B diffusion along the Σ7 (321)[-111] symmetric tilt grain boundary in bcc Mo by PBEsol (remark: the same calculation in r2SCAN missed its lab check) → sum of migration energy along [-111] and any defect formation energy 0.78 eV, sum of migration energy along [1-45] and any defect formation energy 3.48 eV, activation energy in the easiest direction minus the bulk value -0.46 eV, minimum Qgb plus segregation energy, relative to lattice diffusion -3.31 eV